Within r2SCAN-D4//ωB97X-D3(BJ), gaseous W(NH2)2 (name: diamidotungsten) (remark: the singlet is spin-contaminated, so the true gap may differ much; a ground state's spin is unsure) is found to have a ΔE_elec(singlet − quintet) of 0.32 eV.

Within PBE0-D3(BJ)//ωB97X-D3(BJ), gaseous MoMeF2⁻ (quintet, anion of: difluoro(methyl)molybdenum) (remark: the singlet is spin-contaminated, so the true gap may differ much) is found to have a ΔE_elec(singlet − quintet) of 0.65 eV.

Within B2GP-PLYP-D3(BJ)//ωB97X-D3(BJ), gaseous Mo(dmae)2 (name: bis(2-dimethylaminoethoxo)molybdenum) (remark: the singlet is spin-contaminated, so the true gap may differ much; a ground state's spin is unsure) is found to have a ΔE_elec(singlet − quintet) of 0.62 eV.

gaseous IrO⁺ (quintet, cation of: iridium monoxide) was studied in B2GP-PLYP-D3(BJ)//ωB97X-D3(BJ) (remark: the singlet is spin-contaminated, so the true gap may differ much), where its ΔE_elec(singlet − quintet) equals 0.45 eV.

gaseous IrCl2⁺ (quintet, cation of: iridium dichloride) was studied in PBE0-D3(BJ)//ωB97X-D3(BJ) (remark: the singlet is spin-contaminated, so the true gap may differ much), where its ΔE_elec(singlet − quintet) equals 0.52 eV.

gaseous MoCpH2⁻ (quintet, anion of: (cyclopentadienyl)dihydridomolybdenum) was studied in B2GP-PLYP-D3(BJ)//ωB97X-D3(BJ) (remark: the singlet is spin-contaminated, so the true gap may differ much), where its ΔE_elec(singlet − quintet) equals 0.25 eV.

gaseous RuMeCl (name: chloro(methyl)ruthenium) was studied in r2SCAN-D4//ωB97X-D3(BJ) (remark: the singlet is spin-contaminated, so the true gap may differ much; a ground state's spin is unsure), where its ΔE_elec(singlet − quintet) equals 0.52 eV.

Within PBE0-D3(BJ)//ωB97X-D3(BJ), gaseous Ru(Me-amd)⁻ (quintet, anion of: (N,N'-dimethylacetamidinato)ruthenium) (remark: the singlet is spin-contaminated, so the true gap may differ much) is found to have a ΔE_elec(singlet − quintet) of 0.37 eV.

gaseous MoBr2(CO) (name: dibromo(carbonyl)molybdenum) was studied in ωB97M-V//ωB97X-D3(BJ) (remark: the singlet is spin-contaminated, so the true gap may differ much), where its ΔE_elec(singlet − quintet) equals 0.39 eV.

gaseous MoSF⁻ (quintet, anion of: fluorosulfidomolybdenum) was studied in B2GP-PLYP-D3(BJ)//ωB97X-D3(BJ) (remark: the singlet is spin-contaminated, so the true gap may differ much; a ground state's spin is unsure), where its ΔE_elec(singlet − quintet) equals 0.33 eV.

Within r2SCAN-D4//ωB97X-D3(BJ), gaseous IrBr2⁺ (quintet, cation of: iridium dibromide) (remark: the singlet is spin-contaminated, so the true gap may differ much; a ground state's spin is unsure) is found to have a ΔE_elec(singlet − quintet) of 0.36 eV.

gaseous RuOBr⁻ (quintet, anion of: bromooxoruthenium) was studied in r2SCAN-D4//ωB97X-D3(BJ) (remark: the singlet is spin-contaminated, so the true gap may differ much), where its ΔE_elec(singlet − quintet) equals 0.49 eV.

gaseous RuHCl (name: chlorohydridoruthenium) was studied in PBE0-D3(BJ)//ωB97X-D3(BJ) (remark: the singlet is spin-contaminated, so the true gap may differ much; a ground state's spin is unsure), where its ΔE_elec(singlet − quintet) equals 0.42 eV.

gaseous MoSCl⁻ (quintet, anion of: chlorosulfidomolybdenum) was studied in B2GP-PLYP-D3(BJ)//ωB97X-D3(BJ) (remark: the singlet is spin-contaminated, so the true gap may differ much), where its ΔE_elec(singlet − quintet) equals 0.47 eV.

gaseous RuF3Cl (name: chlorotrifluororuthenium) was studied in B2GP-PLYP-D3(BJ)//ωB97X-D3(BJ) (remark: a ground state's spin is unsure), where its ΔE_elec(singlet − quintet) equals 0.33 eV and its relative electronic energy of the triplet (quintet = 0) equals 0.32 eV.

Within ωB97M-V//ωB97X-D3(BJ), gaseous Nb(OMe) (name: methoxoniobium) (remark: the singlet is spin-contaminated, so the true gap may differ much) is found to have a ΔE_elec(singlet − quintet) of 0.62 eV.

Within ωB97M-V//ωB97X-D3(BJ), gaseous Ru(NH2)⁺ (quintet, cation of: amidoruthenium) (remark: the singlet is spin-contaminated, so the true gap may differ much) is found to have a ΔE_elec(singlet − quintet) of 0.37 eV.

gaseous RuH⁺ (quintet, cation of: ruthenium monohydride) was studied in PBE0-D3(BJ)//ωB97X-D3(BJ) (remark: the singlet is spin-contaminated, so the true gap may differ much; a ground state's spin is unsure), where its ΔE_elec(singlet − quintet) equals 0.49 eV.

Within PBE0-D3(BJ)//ωB97X-D3(BJ), gaseous RuH2Cl⁺ (quintet, rearranged, cation of: chlorodihydridoruthenium) (remark: the singlet is spin-contaminated, so the true gap may differ much; a ground state's spin is unsure) is found to have a ΔE_elec(singlet − quintet) of 0.55 eV.

Within B2GP-PLYP-D3(BJ)//ωB97X-D3(BJ), gaseous RuHF (name: fluorohydridoruthenium) (remark: the singlet is spin-contaminated, so the true gap may differ much; a ground state's spin is unsure) is found to have a ΔE_elec(singlet − quintet) of 0.65 eV.

Within ωB97M-V//ωB97X-D3(BJ), gaseous RuH2F⁺ (quintet, rearranged, cation of: fluorodihydridoruthenium) (remark: the singlet is spin-contaminated, so the true gap may differ much) is found to have a ΔE_elec(singlet − quintet) of 0.51 eV.

gaseous MoEt⁻ (quintet, anion of: ethylmolybdenum) was studied in ωB97M-V//ωB97X-D3(BJ) (remark: the singlet is spin-contaminated, so the true gap may differ much), where its ΔE_elec(singlet − quintet) equals 0.79 eV.

Within B2GP-PLYP-D3(BJ)//ωB97X-D3(BJ), gaseous ReH3 (name: rhenium trihydride) (remark: the singlet is spin-contaminated, so the true gap may differ much; a ground state's spin is unsure) is found to have a ΔE_elec(singlet − quintet) of 0.45 eV.

Within B2GP-PLYP-D3(BJ)//ωB97X-D3(BJ), gaseous OsF4 (name: osmium tetrafluoride) (remark: the singlet is spin-contaminated, so the true gap may differ much; a ground state's spin is unsure) is found to have a ΔE_elec(singlet − quintet) of 0.54 eV.